With r²SCAN+D4, we obtain for monoclinic VTe2 (space group C2/m) a shear modulus of 17 GPa and a modulus of elasticity in tension of 42 GPa.